Simulation summary

Within PBEsol, ordered Ge$_{0.75}$Si$_{0.25}$O$_{2}$ in #44 is found to have a ΔE relative to the Cmmm configuration of 3.754 meV atom⁻¹. CuGaBTe4 in I-4 was studied in AM05, where its volume per atom equals 25.9 Å³ per atom. InB$_{2}$N$_{3}$ in #42 was studied in rev-vdW-DF2, where its heat of formation equals -0.62 eV atom⁻¹. A two-dimensional crystal of CaH$_{2}$O$_{2}$ (at the lattice parameters of CdH$_{2}$O$_{2}$) was studied in PBEsol, where its hole eff. mass (directional harmonic avg.) equals 1.227 m_0. Within PBEsol, NbTiC$_{2}$ in #123 (remark: doubtful: it includes the strain energy of another functional's geometry) is found to have a heat of formation of -0.80 eV atom⁻¹. Within PBEsol, CdPb$_{3}$Te$_{4}$ in #74 is found to have a volume per atom of 31.9 Å³ per atom. Within PBEsol, SnCSi$_{2}$O$_{8}$ in #5 (biaxially strained by -1.5% in the (001) plane) (remark: doubtful: it includes the strain energy of another functional's geometry) is found to have a strain energy per atom of -6.091 meV atom⁻¹. BeCu3O4 in Cm was studied in PBE, where its volume per atom equals 10.2 Å³ per atom. Zr$_{2}$N in #136 was studied in revPBE+SOC, where its calculated bandgap energy equals 0.00 eV. Within MACE-MPA-0 (machine-learned potential), WSeO$_{6}$ in #51 (remark: doubtful: it relaxed to a cell whose proportions differ from the given one's by over 8%) is found to have a min. optical phonon freq. at Γ (imag. as negative) of -300.7 cm⁻¹. Al$_{4}$CoIr in #123 was studied in LDA, where its density of electronic states g(E) within roughly 0.2 eV on either side of the Fermi level equals 0.376 states/eV per atom. Within PBEsol, Sn$_{2}$Cu$_{3}$Ag$_{3}$ in #6 (under uniaxial strain of +1.6% in the [001] direction) is found to have a density of electronic states g(E) within roughly 0.4 eV on either side of the Fermi level of 0.261 states/eV per atom, a strain energy per atom of 0.974 meV atom⁻¹ and a uniaxial tensile stress (negative in compression) of 1.136 GPa.